Simulation summary

cristobalite-like GeSe2 [I-42d], (100) surface by r2SCAN+rVV10 -> surface energy σ 0.49 J/m2
Na$_5$WSbSe$_8$ [I-4m2], (001) surface plane by r2SCAN+rVV10 -> surface energy σ 0.29 J/m2
PdRuO$_4$ [Cmmm], (010) surface plane by DFT-r2SCAN -> surface energy σ 0.90 J/m2
LuZrGa$_4$ [I-4m2], (118) surface plane by DFT-r2SCAN -> surface energy σ 1.16 J/m2
AlGeTe [P-3m1], (0001) surface by r2SCAN+rVV10 -> surface energy σ 0.12 J/m2
Zn8Al8BiAs7S8 [R3m], (01-18) surface by DFT-r2SCAN -> surface energy σ 0.64 J/m2
SrLaHfTaO7 [Imma, no. 74], (101) surface plane by DFT-r2SCAN -> surface energy σ 1.33 J/m2
Ni3CoTe8 [C2/m], (20-1) surface, no spin by DFT-r2SCAN -> surface energy σ 0.12 J/m2